Simulation summary

Compound	Symmetry	Case	Functional	Remark	Result
wurtzite ZnO	P6_3mc, no. 186	sulfur-lithium pair (S_O–Li_Zn), charge 0, spin 1/2, about Cs symmetry, nucleus: S with 3 Zn at 2.28 to 2.30 Å and 1 Li at 2.43 Å, part of the defect and with the most spin	hybrid DFT (HSE06)	this charge is never the stable one	C_Q(³³S) -33.5 MHz; EFG asymmetry (V_xx − V_yy)/V_zz 0.02; net spin within the atom's Voronoi cell 0.599 electrons; integrated s spin density inside the atomic PAW sphere 0.013 electrons; N_p↑ − N_p↓ in the atom's PAW sphere 0.390 electrons
beta-Ga2O3	C2/m, no. 12	substitutional sulfur impurity at the oxygen site, charge +1, spin 1/2, on the O site with 3 Ga at a mean 1.91 Å, about C1 symmetry, nucleus: S with 3 Ga at 2.22 to 2.46 Å and 1 O at 2.54 Å, part of the defect and with the most spin	DD-PBE0 on HSE06 geometries	this charge is never the stable one	C_Q(³³S) -32.5 MHz; net spin within the atom's Voronoi cell 0.570 electrons